DFT results

P<sub>3</sub>SbSn<sub>2</sub>Zn<sub>2</sub> (No. 5) by r2SCAN+rVV10 → shear modulus 38 GPa, E 97 GPa
NaCl-type strontium oxide by r2SCAN meta-GGA → shear modulus 60 GPa, E 148 GPa [experimental value: shear modulus 59 GPa (rocksalt), Young's modulus 146.9 GPa (240 K, Hill average of single-crystal elastic constants)]
langasite-type BNGS (20-21) by r2SCAN meta-GGA (remark: may be polar) → surface energy 1.21 J/m²
CaGdPd2As2 (P63/mmc) by r2SCAN meta-GGA → E<sub>f</sub> -1.18 eV atom⁻¹
potassium metaborate (KBO<sub>2</sub>) (No. 167), (10-11) face by r2SCAN+rVV10 → surface energy 0.45 J/m²
B33 HfNi (No. 63) by r2SCAN meta-GGA → K<sub>0</sub> 162 GPa
perovskite gadolinium indate by HSE06 hybrid DFT → computed energy gap 4.24 eV
FeSbS (P21/c) by AMSET without the carriers' screening of phonons (r2SCAN's bands fitted to HSE06's, with spin-orbit coupling) → AMSET electron drift mobility at T = 600 K 7 cm² V⁻¹ s⁻¹, n-type PF_max at 600 K calculated with AMSET 51.0 μW/(cm K²), n-type Seebeck coefficient S (10¹⁹ cm⁻³, 600 K, AMSET) -628 uV/K, peak n-type ZT at 600 K with an assumed lattice thermal conductivity 1.65, AMSET electron mobility along the second-best axis at 600 K 8 cm² V⁻¹ s⁻¹, intrinsic electron–polar-phonon scattering rate at 600 K 73.2 per ps
ordered In<sub>1.5</sub>Ga<sub>0.5</sub>O<sub>3</sub> (No. 206) by G0W0 with the Wannier-Mott model (from r2SCAN) (remark: with the binding by the Wannier-Mott model) → computed optical energy gap from BSE on top of G0W0 2.92 eV, lowest direct exciton energy (G0W0+BSE) 3.00 eV
C<sub>5</sub>Ta<sub>2</sub>Zr<sub>3</sub> (No. 12) by r2SCAN meta-GGA → volume 12.2 Å3/atom
NiSc (No. 221), wavelength: 250, thickness: 10 by GGA-PBEsol → minimum ħω_p over polarizations 6.47 eV, intermediate-to-maximum principal plasma frequency ratio 1, reflectance at 250 nm 53 %, −ε<sub>1</sub>/ε<sub>2</sub> at 250 nm 0.40, color coordinate L* 68, redness (a*) -1
TlScS2 (P63/mmc) by r2SCAN meta-GGA → total magnetic moment per atom 0.00 μB/atom
Te<sub>6</sub>Ti<sub>3</sub>Tl (No. 164) by G0W0 from r2SCAN → excited-electron lifetime at 2 eV from one-shot GW 2.81 fs, λ<sub>IMFP</sub> of electrons at an energy of 2 eV (G0W0) 0.8 nm, λ<sub>IMFP</sub> of electrons at an energy of 5 eV (G0W0) 0.9 nm, quasihole lifetime at 2 eV from one-shot GW 6.6 fs, G0W0 hole inelastic mean free path at 2 eV 2.1 nm
Sb<sub>3</sub>Te<sub>6</sub>Y (No. 160) by optB86b-vdW → total magnetic moment per atom 0.00 μB/atom
In<sub>3</sub>Te<sub>4</sub> (No. 166) by r2SCAN+rVV10 → a-axis plasma frequency 3.76 eV, plasma frequency along the b axis 3.76 eV, plasma energy along the c direction 1.62 eV, ω<sub>p</sub> (maximum over directions) 3.76 eV
AgIn3P2Se2 (P-4m2) by r2SCAN+rVV10, Reuss's bound at 300 K → bulk modulus (Reuss bound) at 300 K calculated with r²SCAN 60.9 GPa